Simulation summary

Task: estimate the PBEsol ΔSCF on r2SCAN+rVV10 geometries result for a surface O atom (bonded to H and Si; donating an H bond to O; 2.5 Å below the adsorbate-free surface's top heavy atom) beside reacted CF3COOH (split into C2F3O2 (on Si) and H (on O)) on dried a-SiO₂ slab with a free OH coverage of 1.4 nm⁻² and strained Si exposed at the surface (adsorbed at an areal density of 0.69/nm²) (remark: its lab check passed, but had no case like this; one small patch, and a learned potential made the glass; the surface is metastable, as it has a lower form; other products may be lower).
Answer: core-level O 1s binding energy (from the vacuum level of the adsorbate-free surface, calibrated to one measured line) 537.82 eV and core-level O 1s binding-energy shift (relative to the substrate's own line) -0.35 eV